Calculations on YTi2Rh3 [P4/mmm] with DFT-HSE06 yield a D(E) averaged from about 0.2 eV below to about 0.2 eV above EF of 0.359 states/eV per atom.
With DFT-r2SCAN, we obtain for In3AlAs2Sb2 [R3m] an a of 4.402 Å and a c lattice constant of 43.36 Å.
Calculations on the OsSi2(001) surface [Cmce] (d_slab = 10.3 Å) with DFT-r2SCAN yield a WF of 5.0 eV.
Calculations on the BaTiPt(100) surface [P4/nmm] (d_slab = 11.3 Å) with r2SCAN+SOC yield a D(E) averaged from about 0.2 eV below to about 0.2 eV above EF of 1.373 states/eV per atom.
With vdW-DF-cx, we obtain for the Zn(Pd)^{×} defect in Mg3PtPd2Zn3 [P-62m] (27-atom simulation cell) a D(E) averaged from about 0.4 eV below to about 0.4 eV above EF of 0.346 states/eV per atom.
With r2SCAN+SOC, we obtain for the Cl(C) defect (site 1 of 4) in Ta7NbC8 [R-3m] (doped with 4.17% chlorine) a D(E) averaged from about 0.4 eV below to about 0.4 eV above EF of 0.306 states/eV per atom.
With PET-OMAD-S (machine-learned potential), we obtain for Y4Au4Si3Ge [Cm] a ΔEf of -0.9 eV per atom.
Calculations on the Sb(Mg) defect (site 3 of 3) in Mg3Cd2Zn3S8 [Pm] (sublattice concentration 1/6) with DFT (LDA) (remark: doubtful) yield a total magnetic moment per cell of 0.330 μB and a largest local spin magnetic moment μ_spin of 0.170 μB.
With DFT (LDA), we obtain for the Va(In)^{×} defect (site 1 of 6) in In6GaP4As3 [P1] (28-atom host supercell, chemical potentials taken from the elemental phases) (remark: doubtful: it includes the strain energy of another functional's geometry) a defect formation energy of 3.5 eV.
With HSEsol, we obtain for AlInGa2O6 [P31] a 50th-percentile optical transition energy of 11.55 eV.
Calculations on a neutral Pt vacancy in YPt2Cu [P4/mmm] (32-atom cell) with r2SCAN+SOC (remark: doubtful) yield a D(E) averaged from about 0.4 eV below to about 0.4 eV above EF of 0.213 states/eV per atom.
With HISS, we obtain for the Rb2LiRhBr6(11-20) surface [P-3m1] (d_slab = 7.3 Å) an electron affinity χ of 3.5 eV.
Calculations on the PdAuSnBi(11-20) surface [P3m1] (d_slab = 4.3 Å) with DFT-HSE06 yield a D(E) averaged from about 0.2 eV below to about 0.2 eV above EF of 0.419 states/eV per atom.
With PET-MAD-S 1.6 (machine-learned potential), we obtain for Pd3Ga [P63/mmc] an atomic volume of 15 Å^3/atom.
With DFT-HSE06, we obtain for a neutral P-on-In antisite (site 1 of 3) in InAlP2 [Cm] (36-atom cell) a computed HOMO-LUMO gap of 1.056 eV.
Calculations on a neutral Si-on-Mn antisite in MnAlSi [Pnma] (24-atom cell) with TASK (remark: doubtful: the moment doesn't fit the electron count, so bands are partly filled on this k-mesh) yield a total magnetic moment per cell of 2.798 μB and a largest local spin magnetic moment μ_spin of 1.517 μB.
Calculations on the Hf2Mo2C3(001) surface [C2/m] (d_slab = 5.2 Å) with DFT-HSE06 yield a computed energy gap of 0.0 eV.
Calculations on the Y2Zr2N3(001) surface [C2/m] (d_slab = 11.1 Å) with DFT-r2SCAN yield a D(E) averaged from about 0.2 eV below to about 0.2 eV above EF of 0.617 states/eV per atom.
Calculations on the Nb(Zr) defect (6-fold site) in Zr3AlN2 [P63/mmc] (sublattice concentration 1/24) with DFT-r2SCAN yield an a of 3.219 Å, a c lattice constant of 19.81 Å, an average nearest-neighbor distance at the 6-coordinate dopant site of 2.245 Å and an atomic volume change ΔΩ/Ω0 of -0.498 %.
Calculations on the Gd(Y) defect in GdFeO3-type YTiO3 (sublattice concentration 1/8) with PBEsol+DMFT yield a max. long-lived d moment (PM state) of 0.787 μB and a max. instantaneous d moment of 1.346 μB.
With DFT-HSE06, we obtain for the Sb4Te3(11-20) surface [R-3m] (d_slab = 8.6 Å) a computed smallest direct gap of 0.504 eV.
With PET-OMat-S (machine-learned potential), we obtain for the Nb(Ti) defect in TiSe2 [C2/m] (sublattice concentration 1/12) (remark: doubtful: it includes the strain energy of another functional's geometry) a substitution energy of 1.0 eV.
Calculations on PdPtF8 [Imm2] with PBEsol+DMFT yield a max. long-lived d moment (PM state) of 0.045 μB and a max. instantaneous d moment of 1.044 μB.
Calculations on the Hf2Rh6C(111) surface [Fm-3m] (d_slab = 4.6 Å) with DFT-PBEsol yield a WF of 5.0 eV.
Calculations on a two-dimensional (2D) nanosheet of TiSn4Se10 [C2/m] (1-layer) with rVV10 yield a ΔEf of -0.3 eV per atom.
Calculations on the (001) surface of NaMoF6 [Fm-3m] (12.6 Å film) with DFT-r2SCAN yield a D(E) averaged from about 0.2 eV below to about 0.2 eV above EF of 0.370 states/eV per atom, a spin polarization ratio near the Fermi energy of 100 % and a largest local spin magnetic moment μ_spin of 0.674 μB.
With DFT-PBEsol, we obtain for GaAl4P4As [Cm] an atomic volume of 21 Å^3/atom.
Calculations on Sc3RuCoAlGa3 [P-6] with optPBE-vdW yield a ΔEf of -0.6 eV per atom.
Calculations on a neutral O interstitial in Hf6NbC7 [R-3m] (42-atom cell, from the pure elements) with DFT-PBEsol yield a defect formation energy of 1.0 eV.
Calculations on the Va(Al)^{×} defect (site 2 of 2) in LaFeAl2O6 [R3] (40-atom host supercell, chemical potentials taken from the elemental phases) with r2SCAN+rVV10 (remark: not the ground state) yield a defect formation energy of 10.4 eV.
Calculations on a (0001)-cut slab of Mg6Ir2Rh (~8 Å thick, indexed on the ordered crystal's axes, outermost Mg replaced by In) with HISS yield a computed energy gap of 0.0 eV.
Calculations on KNa3Ag2SbBi [Pm] with DFT-PBEsol yield an avg. distance from Na to its 15 NNs of 3.651 Å and an avg. distance from K to its 15 NNs of 3.658 Å.